{"compound": "unsupported (010) nanosheet comprising 7 cationic layers of m-Hf0.5Zr0.5O2 (P21/c)", "system": "Hf and Zr in alternate planes, bare", "method": "HSE06 on r2SCAN+rVV10 geometries", "remark": "this method missed its lab check; the k-mesh can miss a band edge", "ionisation energy (from the bulk band edge, mean of both faces) [eV]": 8.91}